r2SCAN with semicore states gives a Ga atom (bonded to 5 O at 1.87 to 2.05 Å) in low-density amorphous InGaZnO4 (5.24 g/cm³) (defect-free, quenched sample 6) (remark: such values missed their lab check; a learned potential made the glass) a ⁷¹Ga quadrupole coupling constant (C_Q) of -9.1 MHz.